| crystal | space group | system | method | remark | result |
|---|---|---|---|---|---|
| CdHgSTe | R3m | - | PET-OMat-S (machine-learned potential) | without LO-TO splitting | top optical phonon 241 cm⁻¹ |
| (100) TiNiGe2 surface | Pmn21 | 3.9 Å film | GGA-PBEsol | - | surface energy 1.3 J/m² |
| ordered PdGe0.5Si0.5 | Pmn21 | - | GGA-PBE | - | energy of formation -0.5 eV per atom |
| sudovikovite (PtSe2) | - | - | rev-vdW-DF2 | - | density of states within about 0.2 eV of the Fermi level 0.278 states/eV per atom; mean Fermi velocity 4.367 10⁵ m/s |
| (100) IrNiSi2 surface | Pmn21 | 5.2 Å film | DFT-LDA | - | work function 5.1 eV |
| (001) HfZr2CN2 surface | Immm | 9.8 Å film | revPBE | - | density of states within about 0.2 eV of the Fermi level 0.400 states/eV per atom |
| (11-20) NiCu surface | P-6m2 | 6.2 Å film | GGA-PBEsol | doubtful | spin polarisation near the Fermi level -56.58 %; largest spin moment on one atom 0.542 μB |
| HfCoNiSi2 | C2/m | point defect Zn_Co, 1 in 6 | r²SCAN | doubtful | net spin moment of the cell 4.289 μB |